First-principles data

Formula; Case; Method; Remark; Result
4H-silicon carbide; Si interstitial (Si_i), 4H polytype, charge +1, spin 1/2, about C1 symmetry, nucleus: Si with 3 C at 1.84 to 1.86 Å and 6 Si at 2.31 to 2.36 Å, part of the defect, 2.36 Å from the atom with the most spin; DD-PBE0 on HSE06 geometries; "this charge is never the stable one; probably depends on the cell's size; sensitive to the k-mesh"; Voronoi atomic spin population ρ 0.039 electrons
a-InGaO (In:Ga = 1:5); O atom (neighbours Ga at 1.80 Å (which has 6 O), Ga at 1.82 Å (4 O)), defect-free, quenched sample 5; r2SCAN ΔSCF; "not checked against measurements; a learned potential made the glass"; oxygen 1s core-level binding energy minus its mean value in the film without defects -0.70 eV
amorphous multicomponent oxide with In, Ga and Zn cations in a mole ratio of 2:1:2; Ga atom (bonded to 4 O at 1.80 to 1.89 Å) (the highest in coupling of 3 such), defect-free, quenched sample 6; HSE06 on r2SCAN geometries; "such values missed their lab check; a learned potential made the glass"; ⁷¹Ga quadrupole coupling constant (C_Q) 18.6 MHz
gaseous W(CO)5(SMe2); name: pentacarbonyl(dimethyl sulfide)tungsten; ωB97X-D3(BJ); -; "shortest center-to-ligand W-C distance 2.002 Å; longest W–C distance from the central atom to a ligand 2.065 Å; W–S distance 2.528 Å; smallest carbon–tungsten–carbon angle 89 deg; θ_max(C–W–C) 179 deg; C-W-S bond angle (min.) 89 deg"